Q: What does DFT-HSE06 give for Mg on the Y site in Y6SeO12 in R-3?
A: The (+1/-1) transition level above the valence band is 1.22 eV and the (+1/-1) transition level below the conduction band is 2.70 eV.

Task: estimate the DFT-HSE06 result for Nd on the Mg site in Mg2GaSbN4 in Pmn2_1 (remark: 4f levels left out).
Answer: (+1/0) donor level above the valence band 2.61 eV and (+1/0) donor level below the conduction band 0.03 eV

Q: What does DFT-HSE06 give for Co on the Sn site in MgSnN2 in I-42d?
A: The (+1/0) donor level above the valence band is 0.65 eV, the (+1/0) donor level below the conduction band is 1.53 eV, the (0/-1) acceptor level above the valence band is 1.30 eV and the (0/-1) acceptor level below the conduction band is 0.88 eV.

Q: What does r2SCAN with HSE06 band edges give for Mg on Y's site in M'-YTaO4 in P2/c?
A: The (+3/+2) triple donor level above the valence band is 0.46 eV, the (+3/+2) triple donor level below the conduction band is 5.22 eV, the (0/-1) acceptor level above the valence band is 0.94 eV and the (0/-1) acceptor level below the conduction band is 4.73 eV.

Task: estimate the DD-RSH-CAM result for a H interstitial in BaPt2P3 in P2_1/c.
Answer: (+1/0) donor level above the valence band 0.48 eV and (+1/0) donor level below the conduction band 0.01 eV

Task: estimate the DD-RSH-CAM result for Sc on the Ta site in B-Ta2O5 in C2/c (remark: further charges may be stable).
Answer: (0/-1) acceptor level above the valence band 1.57 eV, (0/-1) acceptor level below the conduction band 4.14 eV, (-1/-2) double acceptor level above the valence band 2.14 eV and (-1/-2) double acceptor level below the conduction band 3.57 eV

Task: estimate the DFT-HSE06 result for Be on B's site in MgCoBO4 in Pnma.
Answer: (0/-1) acceptor level above the valence band 1.38 eV and (0/-1) acceptor level below the conduction band 3.02 eV

Q: What does DD-RSH-CAM give for Zr on the Sc site in YSc5N6 in C2/m (site multiplicity 4, Wyckoff letter h, frac. coords 0 0.17 0.5) (remark: further charges may be stable)?
A: The (+1/0) donor level above the valence band is 0.97 eV and the (+1/0) donor level below the conduction band is 0.00 eV.